Simulation summary

With r2SCAN, we obtain for an orthorhombic Sr3Fe2O5(001) slab (Immm) a surface energy of 0.7 J/m². Calculations on monoclinic XeTe2O2F10 (P2_1/c) with r2SCAN+rVV10 yield a density of 4.31 g/cm³, an energy above competing phases of 104 meV/atom and a cohesive energy of 3.04 eV/atom. Measurements on XeTe2O2F10 (Cmce) find a density of 3.64 g/cm³ (X-ray density).